Computed values

Task: estimate the r²SCAN+rVV10 result for cubic C(110) with a hexagonal Pd<sub>2</sub>Si(10-10) overlayer, lattice match 2.
Answer: minimum interfacial distance 1.97 Å

Task: estimate the r²SCAN+rVV10 result for cubic PbTiO<sub>3</sub>(100) with a cubic TbHg(100) overlayer.
Answer: minimum interfacial distance 2.29 Å and interface dipole Δ -0.233 eV

Task: estimate the r²SCAN+rVV10 with HSE06 band edges result for a Ni(111) contact to WSSe monolayer (Se side down) (remark: this method failed a lab check: a barrier's change between two contacts, against spectra).
Answer: electron Schottky barrier 0.905 eV and hole Schottky barrier 1.03 eV

Task: estimate the r²SCAN with HSE06 band edges result for the BP(110)/Sc interface (remark: this method failed a lab check: a barrier's change between two contacts on one III–V crystal; this method failed a lab check: a barrier's change between two nitrides or other such compounds on Si or Ge).
Answer: electron Schottky barrier 1.27 eV and hole Schottky barrier 0.674 eV

Q: What does r²SCAN+rVV10 give for rhombohedral Sb(0001) with a hexagonal YGa<sub>2</sub>(10-11) overlayer?
A: The work of separation is 0.867 J/m2, the minimum interfacial distance is 2.68 Å and the contact potential difference V<sub>CPD</sub> is -0.0606 eV.

Task: estimate the r²SCAN+rVV10 result for columbite CaNb<sub>2</sub>O<sub>6</sub>(100) with an orthorhombic LaYO<sub>3</sub>(110) overlayer.
Answer: work of separation 1.57 J/m2, minimum interfacial distance 2.24 Å and interface dipole Δ 0.933 eV

Q: What does HSE06 with spin–orbit coupling give for the interface of In<sub>0.8125</sub>Ga<sub>0.1875</sub>As<sub>0.4375</sub>P<sub>0.5625</sub> with In<sub>0.6875</sub>Ga<sub>0.3125</sub>As<sub>0.5</sub>P<sub>0.5</sub> (substrate: InP(001))?
A: The conduction band offset (second layer relative to the first layer) is 0.00303 eV, the valence band offset (first layer relative to the second layer) is -0.0460 eV, the calculated band gap E<sub>g</sub> of the first layer is 0.988 eV and the calculated band gap E<sub>g</sub> of the second layer is 0.945 eV.

Task: estimate the r²SCAN+rVV10 result for Pa-3 PtP2(100) on F-43m GaAs(100).
Answer: minimum interfacial distance 2.35 Å and interface dipole Δ 0.286 eV

Q: What does r2SCAN give for zirconium digermanide [Cmcm, #63]?
A: The density is 7.17 g/cm³, the decomposition energy (negative if stable) is -43 meV per atom, the cohesive energy per atom is 5.11 eV atom⁻¹ and the electronic density of states at the Fermi level N(E<sub>F</sub>) is 0.26 per eV per atom.

Task: estimate the r2SCAN result for MgZr4O9 [C2/m].
Answer: density 5.36 g/cm³, decomposition energy (negative if stable) 64 meV per atom and cohesive energy per atom 7.14 eV atom⁻¹

Task: estimate the r²SCAN+rVV10 result for cubic Si(111) with an orthorhombic CsCuO(010) overlayer, lattice match 4.
Answer: minimum interfacial distance 3.65 Å

Task: estimate the r²SCAN+rVV10 with HSE06 band edges result for perovskite KMgH<sub>3</sub>(110) grown on cubic ZnSe(110).
Answer: valence band offset (film relative to the substrate) -1.41 eV and conduction band offset (film relative to the substrate) -0.140 eV